{"compound": "orthorhombic beryllium silicon nitride", "space_group": "Pna2₁", "system": "Ni substituting for Si, 1/8 substitution", "method": "HSEsol", "calculated max. energy gap near EF [eV]": 3.296, "calculated ε(lowest unoccupied) − ε(highest occupied) [eV]": 1.062, "net magnetic moment of the simulation cell (spin only) [μB]": 2, "largest single-site spin moment (m_max) [μB]": 1.376}
{"compound": "CrMoAsP₃", "space_group": "Cm", "method": "PBEsol+DMFT", "long-time d-shell moment in the paramagnet (maximum over sites) [μB]": 0.283, "largest instantaneous d-shell moment m_inst [μB]": 1.918, "quasiparticle mass enhancement factor m*/mb": 1.198}
{"compound": "CaLa2Zn", "space_group": "P4mm", "system": "neutral Zn vacancy, 32-atom cell", "method": "r2SCAN+D3(BJ)-ATM+SOC", "near-Fermi-level density of states (DOS, window half-width ≈ 0.4 eV) [states/eV per atom]": 1.121}
{"compound": "AgAu₁₂Pt₃", "space_group": "P4/mmm", "method": "DFT-r2SCAN", "cell parameter a [Å]": 4.047, "lattice constant c [Å]": 16.62}